La3Y3InGa2Ge3 (C2), ε_biax = -1.5% in the (001) plane; GGA-PBEsol (remark: without LO-TO splitting); maximum zone-center phonon frequency (no LO-TO splitting): 203 cm-1
Ba3Sb2O8 (R-3m); HSE (remark: without LO-TO splitting); maximum zone-center phonon frequency (no LO-TO splitting): 792 cm-1